{"formula": "Mg at the Σ5 (210)[001] symmetric tilt grain boundary of Ir (fcc)", "case": "substitutional at Ir site, 6.05 solute atoms/nm²", "xc": "DFT-r2SCAN", "nearest-neighbor Mg-Ir distance (shortest) [Å]": 2.81, "net atomic charge of the Mg solute from Bader analysis [e]": 1.64, "normal expansion relative to the clean grain boundary [Å]": 0.18}